We ran DFT-HSE06 on an O-vacancy–2H complex near the interface of an orthorhombic Hf<sub>0.5</sub>Zr<sub>0.5</sub>O<sub>2</sub>(100) layer on amorphous SiO<sub>2</sub> (0.6 Å into the amorphous SiO2 from interface 1) (remark: one site in one model; includes a wider rearrangement of the stack; the passivant doesn't stay bonded at the defect; not checked against measurements) and found that its binding energy (positive if bound) relative to 2 separate atoms of interstitial H 2.8 Å into the amorphous SiO2 (Fermi level at the VBM of orthorhombic Hf0.5Zr0.5O2) is -0.01 eV and its binding energy (positive if bound) relative to 2 separate atoms of interstitial H 2.8 Å into the amorphous SiO2 (Fermi level at mid-gap of orthorhombic Hf0.5Zr0.5O2) is -0.01 eV.